DFT results

When gaseous W(CO)3(PH3)⁺ (doublet, cation of: tricarbonyl(phosphine)tungsten) is calculated with ωB97X-D3(BJ), the zero-point energy is 1.436 eV.